| Crystal | Symmetry | Case | Theory | Result |
|---|---|---|---|---|
| MnAl3 intermetallic | Cmcm | (011) slab | r2SCAN | work function 4.18 eV |
| iron aluminum silicide (Fe4AlSi3) | R3 | (3-1-21) slab | r2SCAN | surface energy 2.05 J/m2 |